{"compound": "Ga6AlSb7", "space_group": "R3m", "system": "+0.8% uniaxial strain along [0001]", "method": "PET-OMat-S (machine-learned potential)", "strain energy [meV atom⁻¹]": 0.496, "uniaxial tensile stress (negative in compression) [GPa]": 0.685}
{"compound": "Ta4NbVN6", "space_group": "P-6", "method": "DFT-PBEsol", "mean atomic volume [Å³ per atom]": 10.9}
{"compound": "cubic perovskite calcium ferrate(IV)", "method": "DFT-PBEsol", "formation energy per atom [eV/atom]": -2.08}
{"compound": "HfZrSe4", "space_group": "I4_1/a", "method": "DFT-PBEsol", "mean atomic volume [Å³ per atom]": 23.3}